Simulation summary

Task: estimate the LDA result for the (0001) surface of Cu$_{3}$In$_{2}$ (P-3m1) (10.8 Å film) (remark: doubtful).
Answer: density of states within about 0.2 eV of the Fermi level 0.447 states/eV per atom

Q: What does GGA-PBEsol give for the (100) surface of RuRh4Pt4 (I4/mmm) (4.1 Å film)?
A: The density of states within about 0.2 eV of the Fermi level is 2.271 states/eV per atom.

Q: What does LDA give for the (010) surface of orthorhombic Cu$_{2}$GeSe$_{3}$ (11.7 Å film)?
A: The density of states within about 0.2 eV of the Fermi level is 0.118 states/eV per atom.

Q: What does r2SCAN+D3(BJ)-ATM give for the (101) surface of Sc$_{5}$Ag$_{4}$Zn (P4/mmm) (13.2 Å film)?
A: The density of states within about 0.2 eV of the Fermi level is 0.828 states/eV per atom.

Q: What does r²SCAN give for LiYbPb (P-6m2) (remark: doubtful)?
A: The density of states within about 0.2 eV of the Fermi level is 6.266 states/eV per atom.

Q: What does SCAN+rVV10 give for the (001) surface of YIrO4 (P21/c) (10.8 Å film)?
A: The density of states within about 0.2 eV of the Fermi level is 0.567 states/eV per atom.

Q: What does r²SCAN give for BaAuSn$_{3}$ (I4mm)?
A: The density of states within about 0.2 eV of the Fermi level is 0.243 states/eV per atom.

Task: estimate the GGA-PBEsol result for Ca$_{2}$AgCu$_{2}$ (C2/c).
Answer: density of states within about 0.2 eV of the Fermi level 0.442 states/eV per atom

Q: What does mTASK give for the (101) surface of Pd$_{3}$ZnIn$_{2}$ (P4/mmm) (12.0 Å film)?
A: The density of states within about 0.2 eV of the Fermi level is 0.321 states/eV per atom.

Q: What does GGA-PBEsol give for a film, in (10-10) orientation, of ScInTe$_{2}$ (about 11 Å thick (on the ordered crystal's own axes))?
A: The density of states within about 0.2 eV of the Fermi level is 0.356 states/eV per atom.

Task: estimate the HSE result for the (101) surface of PdAg$_{4}$Zn$_{5}$ (P4/mmm) (6.0 Å film).
Answer: density of states within about 0.2 eV of the Fermi level 0.253 states/eV per atom

Q: What does LDA give for a film, in (010) orientation, of Ca$_{2}$PdAu (about 9 Å thick (on the ordered crystal's own axes), with Zn for the outermost Au)?
A: The density of states within about 0.2 eV of the Fermi level is 0.518 states/eV per atom.

Task: estimate the GGA-PBEsol result for the (110) surface of Cs2TlRuF6 (Fm-3m) (9.8 Å film).
Answer: density of states within about 0.2 eV of the Fermi level 0.658 states/eV per atom, spin polarisation near the Fermi level -99.09 % and largest spin moment on one atom 0.761 μB

Q: What does LDA give for the (10-10) surface of ZrTiSn (P-62m) (6.4 Å film)?
A: The density of states within about 0.2 eV of the Fermi level is 1.807 states/eV per atom.

Q: What does r²SCAN give for the (100) surface of Ti$_{3}$AuAl$_{2}$ (Cmmm) (7.8 Å film)?
A: The density of states within about 0.2 eV of the Fermi level is 1.027 states/eV per atom.

Task: estimate the r2SCAN+rVV10 result for HfNi2Ga (Fm-3m).
Answer: density of states within about 0.2 eV of the Fermi level 0.661 states/eV per atom and mean Fermi velocity 3.728 10⁵ m/s

Task: estimate the r²SCAN result for the (010) surface of Sc6Te2Se (C2/m) (5.7 Å film).
Answer: density of states within about 0.2 eV of the Fermi level 1.006 states/eV per atom

Task: estimate the HSE result for a film, in (100) orientation, of LaIrSn$_{3}$ (about 10 Å thick (on the ordered crystal's own axes)).
Answer: density of states within about 0.2 eV of the Fermi level 0.376 states/eV per atom

Q: What does r²SCAN give for CaNbRh$_{2}$ (P4/mmm)?
A: The density of states within about 0.2 eV of the Fermi level is 0.731 states/eV per atom and the mean Fermi velocity is 2.917 10⁵ m/s.

Task: estimate the MS-B86bl result for the (10-10) surface of MgZrSb$_{2}$ (P-3m1) (7.1 Å film).
Answer: density of states within about 0.2 eV of the Fermi level 0.347 states/eV per atom

Q: What does HSE give for the (100) surface of Pt4Pd3Sb (I4/mmm) (6.0 Å film)?
A: The density of states within about 0.2 eV of the Fermi level is 0.592 states/eV per atom.

Task: estimate the r²SCAN result for a film, in (010) orientation, of Ga (about 12 Å thick, with Al for the outermost Ga) (remark: doubtful).
Answer: density of states within about 0.2 eV of the Fermi level 0.375 states/eV per atom

Task: estimate the LDA result for the (110) surface of Nb2CN (Cmc21) (4.1 Å film).
Answer: density of states within about 0.2 eV of the Fermi level 0.698 states/eV per atom

Task: estimate the GGA-PBEsol result for the (110) surface of Ba5Sr4Mg (P4/mmm) (6.1 Å film).
Answer: density of states within about 0.2 eV of the Fermi level 1.239 states/eV per atom